Simulation summary

1. tetragonal Sr3AsBrCl2 [P4/mmm]: r2SCAN+rVV10 mean Bader basin volume (Sr) 19.8 Å³, mean Bader basin volume (As) 46.0 Å³, mean Bader basin volume (Br) 42.6 Å³, mean Bader basin volume (Cl) 37.8 Å³
2. NbMnGa2 [P4/mmm]: DFT (r2SCAN) mean Bader basin volume (Nb) 15.8 Å³, mean Bader basin volume (Mn) 13.0 Å³, mean Bader basin volume (Ga) 16.3 Å³